When Cu3Au-type ZrIr3 is calculated with DFT (PBEsol), the phonon-limited resistivity at 300 K along the best direction is 10.24 μΩ cm, the ratio of the highest to the lowest resistivity by direction is 1.00, the phonon-limited resistivity at 77 K by Ziman's formula is 1.60 μΩ cm, the rise of the phonon-limited resistivity with temperature at 300 K is 0.36 % per K, the Drude lifetime of the electrons at 300 K is 12.3 fs and the plasma energy in PBEsol is 6.23 eV.

When rhombohedral perovskite CsGeBr3 is calculated with r2SCAN+rVV10 with independent particles and r2SCAN+rVV10's gap, where absorption reaches 1 per μm, the photon energy at which absorption reaches 1 per μm is 1.34 eV.